{"formula": "trigonal BaRu2O6", "sg": "#162", "xc": "r²SCAN", "thermal expansion coefficient along the a axis at room temperature [ppm/K]": 0.5, "b-axis CTE at room temperature [ppm/K]": 0.5, "lattice thermal expansion coefficient (1/c)(dc/dT) at room temperature [ppm/K]": 11.4}
{"formula": "Dion–Jacobson CsNdTa2O7", "sg": "#123", "case": "electrons", "xc": "HSE06", "thermoelectric power (TEP) at room temperature with doping of 1e+18 per cubic centimetre [μV/K]": -466, "thermoelectric power (TEP) at room temperature with doping of 1e+19 per cubic centimetre [μV/K]": -268, "thermoelectric power (TEP) at room temperature with doping of 1e+20 per cubic centimetre [μV/K]": -82, "thermoelectric power (TEP) at room temperature with doping of 1e+21 per cubic centimetre [μV/K]": -19}
{"formula": "GaAlSbAs", "sg": "R3m", "case": "electrons", "xc": "HSE06 + SOC", "thermoelectric power (TEP) at 600 K with doping of 1e+18 per cubic centimetre [μV/K]": -83, "thermoelectric power (TEP) at 600 K with doping of 1e+19 per cubic centimetre [μV/K]": -92}
{"formula": "MgCdTeSe", "sg": "R3m", "case": "at 300 K", "xc": "r2SCAN+rVV10", "lattice thermal conductivity (kL) [W/m-K]": 6.6, "lattice contribution to thermal conductivity in the isotopically pure limit [W/m-K]": 6.7, "κ_lat (grain size 100 nm) [W/m-K]": 3.6, "lattice heat diffusivity [mm²/s]": 5.0, "volumetric heat capacity at constant volume [MJ/(m³ K)]": 1.30, "heat-capacity-weighted anharmonic linewidth-to-frequency ratio in percent": 1.5}
{"formula": "Ag2SiS3", "sg": "Cmc21", "case": "electrons", "xc": "r2SCAN + SOC", "thermoelectric power (TEP) at 900 K with doping of 1e+18 per cubic centimetre [μV/K]": -468, "thermoelectric power (TEP) at 900 K with doping of 1e+19 per cubic centimetre [μV/K]": -275, "thermoelectric power (TEP) at 900 K with doping of 1e+20 per cubic centimetre [μV/K]": -113}
{"formula": "Ag3CuF8", "sg": "R-3m", "xc": "r²SCAN", "average self-force constant of Ag [N/m]": 149, "average self-force constant of Cu [N/m]": 345, "average self-force constant of F [N/m]": 91}
{"formula": "Cd2Zn2Te3Se", "sg": "C2", "xc": "r2SCAN+rVV10 and r2SCAN", "remark": "signs depend on the cell's orientation", "piezoelectric strain coefficient d34 [pC/N]": 1.6, "piezoelectric strain coefficient d36 [pC/N]": 1.4}
{"formula": "hexagonal RuTa4S8", "sg": "#194", "xc": "r²SCAN", "shortest Ru–S distance [Å]": 2.40, "shortest Ta–S distance [Å]": 2.44}
{"formula": "3R-tantalum carbosulfide", "sg": "#166", "xc": "r2SCAN + SOC", "remark": "The undoped crystal's own electrons and holes change the coefficient by 10 μV/K or more up to 10²¹ per cm³ at 300 K, up to 10²¹ at 600 K and up to 10²¹ at 900 K, and the second set's often at heavier doping and lower temperature too. Those values, of which some even have their sign reversed, hang on the overlap, and on giving electrons and holes the same relaxation time. r2SCAN can close a real gap", "carrier concentration n = p in the undoped material at room temperature [per cm³]": 2e+21, "carrier concentration n = p in the undoped material at 600 K [per cm³]": 2e+21, "carrier concentration n = p in the undoped material at 900 K [per cm³]": 2.1e+21}
{"formula": "CrB-type manganese monoboride", "xc": "r²SCAN", "Δa/a (%) per 1% ΔV/V": 0.37, "relative change in lattice constant b (%) for a volume expansion of 1%": 0.36, "relative change in cell parameter c (%) for a relative volume change of 1%": 0.27}
{"formula": "tetragonal Hf2ZrPd4Sb4", "sg": "#121", "case": "electrons", "xc": "r2SCAN + SOC", "remark": "The undoped crystal's own electrons and holes change the coefficient by 10 μV/K or more up to 10¹⁹ per cm³ at 900 K, and the second set's often at heavier doping and lower temperature too. Those values hang on the gap, and on giving electrons and holes the same relaxation time. HSE06 gives these bands a gap of 0.93 eV", "largest ratio of power factor to scattering time at room temperature with a thermopower of at least 100 μV/K in magnitude [×10¹⁰ W/(m K² s)]": 18}
{"formula": "rhombohedral CaZn2TeO6", "sg": "#146", "xc": "r²SCAN", "remark": "signs depend on the cell's orientation", "electro-optic tensor element r33 [pm/V]": 2.61, "electro-optic tensor element r13 [pm/V]": 1.85, "electro-optic tensor element r51 [pm/V]": 1.06, "electro-optic tensor element r11 [pm/V]": -0.62, "electro-optic tensor element r22 [pm/V]": -0.39, "electro-optic tensor element r41 [pm/V]": -0.24}
{"formula": "monoclinic Sr(BrO3)2 (strontium bromate)", "sg": "#9", "xc": "r²SCAN", "powder SHG coefficient [pm/V]": 1.54, "maximum SHG coefficient d for parallel pump and harmonic polarizations [pm/V]": 2.90, "Miller's ratio [pm/V]": 0.229}
{"formula": "monoclinic Ag3SbSe2S2", "sg": "#5", "xc": "r2SCAN+rVV10 and r2SCAN", "peak electromechanical coupling k² of the shear thickness mode [%]": 4.1, "maximum effective transverse piezoelectric stress constant of a clamped thin film [C/m2]": 0.44, "maximum harvesting FOM (e31,f)²/(ε_0ε_r) [GPa]": 1.7}
{"formula": "ZnAlSbTe", "sg": "R3m", "xc": "r2SCAN+rVV10", "upper limit of the phonon spectrum [cm^-1]": 342, "highest Γ-point LO phonon wavenumber [cm^-1]": 337, "average phonon frequency [cm^-1]": 164, "Debye temperature θD from the average phonon frequency [K]": 315, "maximum phonon gap [cm^-1]": 80, "vibrational energy at 0 K [meV atom⁻¹]": 30.5}
{"formula": "trigonal Mg2Al2Te2Se3", "sg": "#164", "xc": "r2SCAN+rVV10", "Mg c-axis RMS displacement at 298 K [Å]": 0.128, "rms displacement of Mg perpendicular to c at 298 K [Å]": 0.126, "Al c-axis RMS displacement at 298 K [Å]": 0.117, "rms displacement of Al perpendicular to c at 298 K [Å]": 0.112, "Te c-axis RMS displacement at 298 K [Å]": 0.120, "rms displacement of Te perpendicular to c at 298 K [Å]": 0.106}
{"formula": "γ-gallium selenide", "sg": "#160", "case": "electrons", "xc": "r2SCAN + SOC", "peak τ-scaled power factor σS²/τ at room temperature [×10¹⁰ W/(m K² s)]": 22, "peak τ-scaled power factor σS²/τ at 600 K [×10¹⁰ W/(m K² s)]": 57, "peak τ-scaled power factor σS²/τ at 900 K [×10¹⁰ W/(m K² s)]": 93}
{"formula": "tetragonal SrS3 (strontium trisulfide)", "sg": "#113", "xc": "r²SCAN", "remark": "signs depend on the cell's orientation", "electro-optic tensor element r41 [pm/V]": 0.89, "electro-optic tensor element r63 [pm/V]": 0.79}
{"formula": "orthorhombic YScO3 (yttrium scandate)", "sg": "#74", "case": "electrons", "xc": "r2SCAN + SOC", "thermoelectric power (TEP) at room temperature with doping of 1e+18 per cubic centimetre [μV/K]": -461, "thermoelectric power (TEP) at room temperature with doping of 1e+19 per cubic centimetre [μV/K]": -267, "thermoelectric power (TEP) at room temperature with doping of 1e+20 per cubic centimetre [μV/K]": -104, "thermoelectric power (TEP) at room temperature with doping of 1e+21 per cubic centimetre [μV/K]": -46}
{"formula": "Na2YbGeO4", "sg": "I-42m", "case": "at 600 K", "xc": "r²SCAN", "median mean free path of heat-carrying phonons [nm]": 14, "κ-weighted median phonon speed [km s⁻¹]": 2.2, "κ-weighted median phonon relaxation time [ps]": 6.0}
{"formula": "monoclinic GaAl2As3", "sg": "#9", "case": "holes", "xc": "r2SCAN + SOC", "thermoelectric power (TEP) at room temperature with doping of 1e+18 per cubic centimetre [μV/K]": 478, "thermoelectric power (TEP) at room temperature with doping of 1e+19 per cubic centimetre [μV/K]": 285, "thermoelectric power (TEP) at room temperature with doping of 1e+20 per cubic centimetre [μV/K]": 126, "thermoelectric power (TEP) at room temperature with doping of 1e+21 per cubic centimetre [μV/K]": 47}
{"formula": "orthorhombic PrV2O6(IO3)", "sg": "#57", "case": "at a temperature of 300 K", "xc": "r²SCAN", "phonon frequency at 50% of cumulative κ_lat (grain size 100 nm) [cm^-1]": 75, "phonon frequency at 90% of cumulative κ_lat (grain size 100 nm) [cm^-1]": 381}
{"formula": "cubic LaCr2Al20", "sg": "#227", "xc": "r²SCAN", "average self-force constant of La [N/m]": 139, "average self-force constant of Cr [N/m]": 178, "average self-force constant of Al [N/m]": 103}
{"formula": "rhombohedral TlNdSe2", "sg": "#166", "case": "holes", "xc": "r2SCAN + SOC", "thermoelectric power (TEP) at 900 K with doping of 1e+18 per cubic centimetre [μV/K]": 486, "thermoelectric power (TEP) at 900 K with doping of 1e+19 per cubic centimetre [μV/K]": 292, "thermoelectric power (TEP) at 900 K with doping of 1e+20 per cubic centimetre [μV/K]": 128}
{"formula": "triclinic Sr4Hf3SnO12", "sg": "#2", "case": "at a temperature of 300 K", "xc": "r²SCAN", "frequency at 50% cumulative lattice thermal conductivity [cm^-1]": 64, "frequency at 90% cumulative lattice thermal conductivity [cm^-1]": 260}
{"formula": "hexagonal Zr5Sn3B", "sg": "#193", "xc": "PBEsol + SOC", "ΔSC [meV]": 0.023, "superconducting London penetration depth [nm]": 88, "coherence length in the superconducting state [nm]": 2000, "renormalized Sommerfeld coefficient γ0(1 + λep) [mJ/(K² mol of formula units)]": 18, "electronic density of states N(EF) for both spin directions [per eV per atom]": 0.61, "plasma frequency [eV]": 2.6}
{"formula": "rhombohedral MnSn(BO3)2", "sg": "#148", "xc": "r2SCAN+U and HSE06", "vibrational frequency with the highest IR intensity [cm^-1]": 1239, "maximum IR mode intensity [km/mol]": 5467, "total integrated IR intensity [km/mol]": 8271, "ωLO,max [cm^-1]": 1401}
{"formula": "Y2Pd2O5", "sg": "P42/m", "case": "at 600 K", "xc": "r²SCAN", "median mean free path of heat-carrying phonons [nm]": 19, "κ-weighted median phonon speed [km s⁻¹]": 3.7, "κ-weighted median phonon relaxation time [ps]": 4.9}
{"formula": "orthorhombic Ta2C (tantalum hemicarbide)", "sg": "#62", "xc": "r²SCAN", "average self-force constant of Ta [N/m]": 312, "average self-force constant of C [N/m]": 301}
{"formula": "RbLa2NbO6", "sg": "C2/m", "xc": "r²SCAN", "rms displacement of Nb along the a axis at 298 K [Å]": 0.067, "RMS atomic displacement (Nb, b axis, 298 K) [Å]": 0.066, "Nb c-axis RMS displacement at 298 K [Å]": 0.065, "rms displacement of O along the a axis at 298 K [Å]": 0.090, "RMS atomic displacement (O, b axis, 298 K) [Å]": 0.088, "O c-axis RMS displacement at 298 K [Å]": 0.098}
{"formula": "orthorhombic YAsSe", "sg": "#62", "xc": "r²SCAN", "average self-force constant of Y [N/m]": 118, "average self-force constant of As [N/m]": 98, "average self-force constant of Se [N/m]": 114}
{"formula": "orthorhombic K2TiO3 (potassium metatitanate)", "sg": "#63", "case": "at a temperature of 300 K", "xc": "r²SCAN", "cubic anharmonic force as a percentage of the harmonic force at classical thermal displacements": 17, "percent of heat-carrying phonon scattering due to four-phonon processes": 23, "percent of lattice heat conduction due to interband phonon tunneling": 17}